Computed values

At the r²SCAN+D3(BJ) level, CsKScInCl6 in R3 shows an average high-frequency dielectric constant of 3.148, a long-wavelength refractive index n_∞ averaged over polarisation directions of 1.774 and an optical birefringence (extraordinary minus ordinary) of -0.027.
At the AK13 level, tetragonal Mg2GeSiAs4 in I-4 shows an average high-frequency dielectric constant of 7.893 and a long-wavelength refractive index n_∞ averaged over polarisation directions of 2.809.
According to r²SCAN+D3(BJ), monoclinic Cs4Sn4BrCl11 in Pm has an average high-frequency dielectric constant of 3.436 and a long-wavelength refractive index n_∞ averaged over polarisation directions of 1.853.
According to r²SCAN+D3(BJ)-ATM, cubic rubidium hexafluorotantalate in Fm-3m (uniaxial strain ε = -1% along [001]) has an average high-frequency dielectric constant of 1.672, a long-wavelength refractive index n_∞ averaged over polarisation directions of 1.293 and an optical birefringence (extraordinary minus ordinary) of 0.001.
At the DFT (PBEsol) level, cubic KCs2P in Fm-3m (remark: doubtful) shows an average high-frequency dielectric constant of 7.524 and a long-wavelength refractive index n_∞ averaged over polarisation directions of 2.743.
At the r2SCAN meta-GGA level, monoclinic BaSrMgB2S6 in Cm shows an average high-frequency dielectric constant of 4.679 and a long-wavelength refractive index n_∞ averaged over polarisation directions of 2.163.
According to r2SCAN meta-GGA, K2SrOsO6 in Fm-3m (remark: doubtful) has an average high-frequency dielectric constant of 3.905 and a long-wavelength refractive index n_∞ averaged over polarisation directions of 1.976.
At the DFT (PBEsol) level, monoclinic AgAu3C4N4S4 in Pm (remark: doubtful) shows an average high-frequency dielectric constant of 5.415 and a long-wavelength refractive index n_∞ averaged over polarisation directions of 2.327.
At the r2SCAN meta-GGA level, rhombohedral NaLi2Au3C6 in R32 shows an average high-frequency dielectric constant of 4.798 and a long-wavelength refractive index n_∞ averaged over polarisation directions of 2.190.
According to r2SCAN meta-GGA, tetragonal CsNaPdH2 in I4mm (-0.75% (001) biaxial strain) (remark: doubtful) has an average high-frequency dielectric constant of 6.688 and a long-wavelength refractive index n_∞ averaged over polarisation directions of 2.586.
At the r2SCAN meta-GGA level, RbIBr2 in P63/mmc shows an average high-frequency dielectric constant of 2.660, a long-wavelength refractive index n_∞ averaged over polarisation directions of 1.631 and an optical birefringence (extraordinary minus ordinary) of 0.559.
According to DFT (PBEsol), MgZn2SeTe2 in P3m1 (remark: doubtful) has an average high-frequency dielectric constant of 7.578, an average κ_L at room temperature of 5.631 W/(m·K), a 300 K lattice thermal conductivity (LTC) transverse to the c axis of 5.964 W/(m·K), a lattice thermal conductivity in the c direction at room temperature of 4.966 W/(m·K), a Tr(κ_L)/3 at room temperature with zero isotopic mass variance of 5.795 W/(m·K) and a long-wavelength refractive index n_∞ averaged over polarisation directions of 2.753.
According to DFT (PBEsol), tetragonal Ga2Al2B3As7 in I-4m2 (remark: doubtful) has an average high-frequency dielectric constant of 12.09, an average κ_L at room temperature of 33.50 W/(m·K), a 300 K lattice thermal conductivity (LTC) transverse to the c axis of 40.99 W/(m·K), a Tr(κ_L)/3 at room temperature with zero isotopic mass variance of 34.66 W/(m·K) and a long-wavelength refractive index n_∞ averaged over polarisation directions of 3.478.
According to r2SCAN meta-GGA, rhombohedral CsAcSe2 in R-3m has an average high-frequency dielectric constant of 4.451, a long-wavelength refractive index n_∞ averaged over polarisation directions of 2.110 and an optical birefringence (extraordinary minus ordinary) of -0.168.
According to AM05, CdTlN3O6 in R3 has an average high-frequency dielectric constant of 3.510, a long-wavelength refractive index n_∞ averaged over polarisation directions of 1.873 and an optical birefringence (extraordinary minus ordinary) of 0.007.
At the r2SCAN meta-GGA level, hexagonal ThTl2F6 in P-62m shows an average high-frequency dielectric constant of 3.086, a long-wavelength refractive index n_∞ averaged over polarisation directions of 1.757 and an optical birefringence (extraordinary minus ordinary) of 0.026.
At the r²SCAN+D3(BJ)-ATM level, monoclinic Sr4SbBr5 in C2/m shows an average high-frequency dielectric constant of 3.689 and a long-wavelength refractive index n_∞ averaged over polarisation directions of 1.921.
At the DFT (PBEsol) level, rhombohedral In3Al4As7 in R3m (remark: doubtful) shows an average high-frequency dielectric constant of 11.55, an average κ_L at room temperature of 16.73 W/(m·K), a 300 K lattice thermal conductivity (LTC) transverse to the c axis of 19.95 W/(m·K), a lattice thermal conductivity in the c direction at room temperature of 10.31 W/(m·K), a Tr(κ_L)/3 at room temperature with zero isotopic mass variance of 16.75 W/(m·K) and a long-wavelength refractive index n_∞ averaged over polarisation directions of 3.398.
At the N12 level, Hf2GeS4Se2 in Cm (remark: doubtful) shows an average high-frequency dielectric constant of 10.35 and a long-wavelength refractive index n_∞ averaged over polarisation directions of 3.217.
At the r2SCAN meta-GGA level, ZnSiGeO5 in C2/c shows an average high-frequency dielectric constant of 3.394 and a long-wavelength refractive index n_∞ averaged over polarisation directions of 1.842.
According to DFT (PBEsol), orthorhombic SrHN in Cmcm (remark: doubtful) has an average high-frequency dielectric constant of 4.508 and a long-wavelength refractive index n_∞ averaged over polarisation directions of 2.123.
At the DFT (PBEsol) level, monoclinic Cs3KAu2P2 in Pm (remark: doubtful) shows an average high-frequency dielectric constant of 7.442 and a long-wavelength refractive index n_∞ averaged over polarisation directions of 2.728.
At the DFT (PBEsol) level, Ba2Ga2Al2Se5S3 in P1 shows an average high-frequency dielectric constant of 5.578 and a long-wavelength refractive index n_∞ averaged over polarisation directions of 2.362.
According to r2SCAN meta-GGA, monoclinic Ac4N2O2BrCl in Cm has an average high-frequency dielectric constant of 4.577 and a long-wavelength refractive index n_∞ averaged over polarisation directions of 2.139.
At the r2SCAN meta-GGA level, triclinic CsSnS3 in P-1 shows an average high-frequency dielectric constant of 4.344 and a long-wavelength refractive index n_∞ averaged over polarisation directions of 2.084.
According to r2SCAN meta-GGA, orthorhombic Cs3RbAuBr3 in Amm2 has an average high-frequency dielectric constant of 2.687 and a long-wavelength refractive index n_∞ averaged over polarisation directions of 1.639.
According to r2SCAN meta-GGA, In2AlGaS4 in C2 (remark: doubtful) has an average high-frequency dielectric constant of 8.137 and a long-wavelength refractive index n_∞ averaged over polarisation directions of 2.853.
At the r2SCAN meta-GGA level, triclinic In2SnTe4S in P1 (remark: doubtful: it relaxed to a cell whose proportions differ from the given one's by over 8%) shows an average high-frequency dielectric constant of 7.591 and a long-wavelength refractive index n_∞ averaged over polarisation directions of 2.755.
According to r2SCAN meta-GGA, Sr5Te2S2Se in C2/m has an average high-frequency dielectric constant of 4.851 and a long-wavelength refractive index n_∞ averaged over polarisation directions of 2.203.
According to r2SCAN meta-GGA, tetragonal RbNaCa2P2 in P4mm has an average high-frequency dielectric constant of 5.349 and a long-wavelength refractive index n_∞ averaged over polarisation directions of 2.313.
According to r2SCAN meta-GGA, monoclinic KMgCdInSe2S2 in C2 has an average high-frequency dielectric constant of 4.778 and a long-wavelength refractive index n_∞ averaged over polarisation directions of 2.186.
At the DFT (PBEsol) level, MgTiIrGa in F-43m (remark: doubtful) shows an average high-frequency dielectric constant of 21.52 and a long-wavelength refractive index n_∞ averaged over polarisation directions of 4.639.